First-principles data

Within r2SCAN, monoclinic lanthanum cerium neodymium nitride (La3CeNd2N6) [C2/m, No. 12] is found to have an occupation n_4f per Ce atom of 0.9, an occupied Ce 4f band centre relative to E_F of -1.75 eV, an occupation n_5d per Nd atom of 1.5, an occupied Nd 5d band centre relative to E_F of -2.53 eV, an occupation n_2p per N atom of 4.0 and an occupied N 2p band centre relative to E_F of -2.44 eV. monoclinic tantalum niobium sulfide (TaNb2S6) [C2/m, No. 12] was studied in r²SCAN+rVV10, where its occupation n_5d per Ta atom equals 3.6, its occupation n_4d per Nb atom equals 4.0, its occupation n_3p per S atom equals 4.4 and its occupied S 3p band centre relative to E_F equals -3.66 eV. rhombohedral scandium nickel antimonide (Sc3Ni8Sb) [R3m, No. 160] was studied in r2SCAN, where its occupation n_3d per Sc atom equals 2.0, its occupied Sc 3d band centre relative to E_F equals -2.41 eV, its occupation n_3d per Ni atom equals 8.9, its occupied Ni 3d band centre relative to E_F equals -2.01 eV, its occupation n_5s per Sb atom equals 1.6 and its occupied Sb 5s band centre relative to E_F equals -10.51 eV. Within r2SCAN, rhombohedral rubidium lutetium oxide (RbLuO2) [R-3m, No. 166] is found to have an occupation n_2p per O atom of 5.1 and an occupied O 2p band centre relative to the VBM of -1.65 eV. tetragonal CaGe2N4Zn [I-4, No. 82] was studied in r2SCAN, where its occupation n_3d per Zn atom equals 10, its occupied Zn 3d band centre relative to the VBM equals -5.57 eV, its occupation n_4s per Ge atom equals 1.0, its occupied Ge 4s band centre relative to the VBM equals -10.38 eV, its occupation n_4p per Ge atom equals 1.2 and its occupied Ge 4p band centre relative to the VBM equals -3.94 eV. Within r2SCAN, Ba7Sr5W4N16 [P21] is found to have an occupation n_5p per Ba atom of 6.0, an occupied Ba 5p band centre relative to the VBM of -11.91 eV, an occupation n_5d per W atom of 3.9, an occupied W 5d band centre relative to the VBM of -2.89 eV, an occupation n_2p per N atom of 4.4 and an occupied N 2p band centre relative to the VBM of -1.52 eV. monoclinic scandium tungsten silicide (Sc2W3Si4) [P21/c, No. 14] was studied in r2SCAN, where its occupation n_3d per Sc atom equals 2.0, its occupied Sc 3d band centre relative to E_F equals -2.68 eV, its occupation n_5d per W atom equals 5.3, its occupied W 5d band centre relative to E_F equals -3.14 eV, its occupation n_3p per Si atom equals 2.9 and its occupied Si 3p band centre relative to E_F equals -4.24 eV. Hf2FeSb [P21/m] was studied in r2SCAN, where its occupation n_5p per Sb atom equals 3.7 and its occupied Sb 5p band centre relative to E_F equals -3.86 eV. Within r²SCAN+rVV10, La2AlSe [Cmcm] is found to have an occupation n_5d per La atom of 2.1, an occupied La 5d band centre relative to E_F of -2.04 eV, an occupation n_4f per La atom of 0.1, an occupied La 4f band centre relative to E_F of -1.88 eV, an occupation n_3p per Al atom of 2.3 and an occupied Al 3p band centre relative to E_F of -1.33 eV. Within r²SCAN+rVV10, triclinic bismuth platinum chloride (Bi12PtCl12) [P1, No. 1] is found to have an occupation n_6s per Bi atom of 1.9, an occupied Bi 6s band centre relative to the VBM of -10.38 eV, an occupation n_6p per Bi atom of 2.6, an occupation n_5d per Pt atom of 8.9, an occupied Pt 5d band centre relative to the VBM of -3.58 eV and an occupation n_3p per Cl atom of 5.5. tetragonal silver aluminum tin sulfide (Ag2AlSnS4) [I-4, No. 82] was studied in r2SCAN, where its occupation n_4d per Ag atom equals 9.8, its occupied Ag 4d band centre relative to E_F equals -3.92 eV, its occupation n_3p per Al atom equals 1.6, its occupation n_5s per Sn atom equals 1.6, its occupied Sn 5s band centre relative to E_F equals -6.85 eV and its occupation n_5p per Sn atom equals 1.7. Within r2SCAN, hexagonal Cu2Ga intermetallic [P-62m, No. 189] is found to have an occupation n_3d per Cu atom of 9.7, an occupied Cu 3d band centre relative to E_F of -3.63 eV, an occupation n_4s per Ga atom of 1.2, an occupied Ga 4s band centre relative to E_F of -7.44 eV, an occupation n_4p per Ga atom of 2.8 and an occupied Ga 4p band centre relative to E_F of -4.38 eV.